DFT results

gas-phase reaction IrCp(C2H4)(CO) → IrCp(C2H4) + CO / ωB97M(2)//PBE0-D3(BJ) (remark: not checked against measurements) / BDE at 298 K: 257.4 kJ mol⁻¹
half-Heusler MgPtSb / HSE06 (remark: not checked against measurements) / ballistic conductance per unit area across the (001) plane: 0.655 ×10¹⁵ S/m² / ballistic conductance per unit area across the (110) plane: 0.638 ×10¹⁵ S/m² / ballistic conductance per unit area across the (111) plane: 0.670 ×10¹⁵ S/m² / ⟨G/A⟩ in the ballistic limit, averaged over all plane normals: 0.655 ×10¹⁵ S/m²